With r²SCAN, we obtain for K3Li2RuF9 [P-3m1] a net magnetic moment μ of 0.1 μB/atom.
With r²SCAN+U, we obtain for Co$_{2}$F$_{5}$ [Cc] an electron effective mass for density of states calculations of 27 m0, an effective DOS N$_{c}$ (T = 300 K) of 3.5e+21 cm⁻³, a separation between the lowest conduction band and the next one of the same spin of 0.16 eV, a hole eff. mass of 22 m0, a hole DOS mass m$_{dh}$ of 16 m0 and a N$_{v}$ at 300 K of 1.6e+21 cm⁻³.
With r²SCAN, we obtain for LiCaPdF$_{6}$ [P4$_{2}$nm] an electron effective mass for density of states calculations of 6.6 m0, an effective DOS N$_{c}$ (T = 300 K) of 4.3e+20 cm⁻³, a separation between the lowest conduction band and the next one of the same spin of 0.00 eV, an energy offset to the CBM of the other spin channel of 0.55 eV, a hole DOS mass m$_{dh}$ of 32 m0 and a N$_{v}$ at 300 K of 4.6e+21 cm⁻³.
With r²SCAN, we obtain for Pa3Ru2RhGa3 [P-62m] an imaginary part of the dielectric constant due to interband transitions at 3 eV of 22 and an imaginary part of the dielectric constant due to interband transitions at 5 eV of 11.
With r²SCAN, we obtain for Rh2ZrAl [I4/mmm] an E$_{f}$ of -1.0 eV per atom.
With r²SCAN, we obtain for Cu5Si [P-62m] a main component V$_{zz}$ of the EFG tensor at Si of -0.71 ×10²¹ V/m² and a quadrupole asymmetry parameter for silicon of 0.00.
Calculations on Na$_{3}$Ag$_{2}$IrO$_{6}$ [C2/m] with r²SCAN yield a bare plasma frequency ω$_{pl}$ of 0.76 eV, an rms electron group velocity at E$_{F}$ of 1.15 ×10⁵ m/s, a ρλ of 107 ×10⁻¹⁶ Ω m², a smallest principal plasma frequency of 0.29 eV, an ω$_{p}$,max of 1.07 eV and a product of resistivity and electron mean free path along the most favourable axis of 60.2 ×10⁻¹⁶ Ω m².
Calculations on YPd$_{6}$Zn$_{6}$ [Immm] with r²SCAN yield an absorption cross section per unit volume of a small sphere in water from 400 to 700 nm of 19 μm²/μm³ and an absorption cross section per unit volume of a small sphere in water from 700 to 1350 nm of 4.1 μm²/μm³.
Calculations on CuMnSnSe$_{4}$ [Imma] with r²SCAN yield an electron occupation of the 3d subshell per copper atom of 9.7, an occupied Cu 3d band centre relative to E$_{F}$ of -2.25 eV, an electron occupation of the 3d subshell per manganese atom of 5.3, an occupied Mn 3d band centre relative to E$_{F}$ of -3.51 eV, an electron occupation of the 5s subshell per tin atom of 1.3 and an occupied Sn 5s band centre relative to E$_{F}$ of -8.19 eV.
With r²SCAN shifted to the HSE06 gap, we obtain for potassium holmium double tungstate (KHoW$_{2}$O$_{8}$) [C2/c] a refractive index in the long-wavelength limit of 2.06, an optical permittivity ε$_{opt}$ of 4.23, a real part of the complex refractive index at 589 nm of 2.11, an optical birefringence (λ → ∞) of 0.048, a birefringence at 589 nm of 0.051 and a reciprocal dispersive power of 31.
With r²SCAN, we obtain for Hf$_{3}$ZrSi$_{2}$ [Fmm2] an absorption cross section per unit volume of a small sphere in water from 400 to 700 nm of 13 μm²/μm³ and an absorption cross section per unit volume of a small sphere in water from 700 to 1350 nm of 5.1 μm²/μm³.
Calculations on Pd$_{4}$AgS [C2/c] with r²SCAN yield an absorption cross section per unit volume of a small sphere in water from 400 to 700 nm of 17 μm²/μm³ and an absorption cross section per unit volume of a small sphere in water from 700 to 1350 nm of 6.0 μm²/μm³.
With r²SCAN, we obtain for Cu$_{3}$Zn$_{2}$Ga$_{8}$ [P2/m] an average volume per atom of 16 Å³/atom.
Calculations on potassium neodymium tetraphosphate (KNdP$_{4}$O$_{12}$) [C2/c] with r²SCAN yield an elastic stiffness constant C$_{11}$ of 80.6 GPa, an elastic stiffness constant C$_{12}$ of 0.4 GPa, an elastic stiffness constant C$_{13}$ of 12.2 GPa, an elastic stiffness constant C$_{22}$ of 54.9 GPa, an elastic stiffness constant C$_{23}$ of 22.1 GPa and an elastic stiffness constant C$_{33}$ of 88.3 GPa.
Calculations on Na$_{4}$ICl$_{3}$ [P2/c] with r²SCAN+rVV10 yield a main component V$_{zz}$ of the EFG tensor at I of -3.19 ×10²¹ V/m², a quadrupole asymmetry parameter for iodine of 0.99, an I quadrupolar coupling constant C$_{Q}$ (absolute value) of 53.0 MHz and a frequency of the uppermost I NQR line of 14.0 MHz.
With r²SCAN+rVV10, we obtain for C$_{4}$H$_{4}$FN$_{3}$O [P2$_{1}$/c] an electron occupation of the 2p subshell per carbon atom of 2.1, an occupied C 2p band centre relative to the VBM of -6.23 eV, an electron occupation of the 1s subshell per hydrogen atom of 0.5, an occupied H 1s band centre relative to the VBM of -7.54 eV, an electron occupation of the 2p subshell per oxygen atom of 4.7 and an occupied O 2p band centre relative to the VBM of -3.10 eV.
Calculations on Fe6Ge2P [P-62m] with r²SCAN yield an electron occupation of the 3d subshell per iron atom of 6.9, an occupied Fe 3d band centre relative to E$_{F}$ of -3.04 eV, an electron occupation of the 4s subshell per germanium atom of 1.5, an occupied Ge 4s band centre relative to E$_{F}$ of -10.37 eV, an electron occupation of the 4p subshell per germanium atom of 3.2 and an occupied Ge 4p band centre relative to E$_{F}$ of -4.84 eV.
Calculations on Ca$_{4}$MnF$_{10}$ [R$\bar{3}$m] with HSE yield a calculated VBM–CBM gap of 6.5 eV.
With r²SCAN+rVV10, we obtain for KYGeS3 [P21/m] a main component V$_{zz}$ of the EFG tensor at Ge of -9.33 ×10²¹ V/m², a quadrupole asymmetry parameter for germanium of 0.22, a Ge quadrupolar coupling constant C$_{Q}$ (absolute value) of 44.2 MHz and a frequency of the uppermost Ge NQR line of 7.34 MHz.
With r²SCAN, we obtain for Ru$_{2}$Ir [Cm] a reflectance at a wavelength of 450 nm of 72 %, a reflectance at a wavelength of 550 nm of 69 %, a reflectance at a wavelength of 633 nm of 66 % and a reflectance at a wavelength of 650 nm of 66 %.
With r²SCAN, we obtain for Ti$_{3}$FeRh$_{2}$ [Cmmm] a mean imaginary part of the interband dielectric function from 800 to 2500 nm of 34.
Calculations on BaMgHF$_{3}$ [Cmcm] with r²SCAN yield an average Ba Bader charge of 1.71 e, an average Mg Bader charge of 1.75 e, an average H Bader charge of -0.79 e and an average F Bader charge of -0.89 e.
Calculations on Ni8As2P [C2/m] with r²SCAN yield an imaginary part of the dielectric constant due to interband transitions at 3 eV of 11 and an imaginary part of the dielectric constant due to interband transitions at 5 eV of 6.9.
Calculations on Sc2NiPtSb2 [Pm] with r²SCAN yield an average Sc Bader charge of 1.60 e, an average Ni Bader charge of -0.83 e, an average Pt Bader charge of -1.58 e and an average Sb Bader charge of -0.39 e.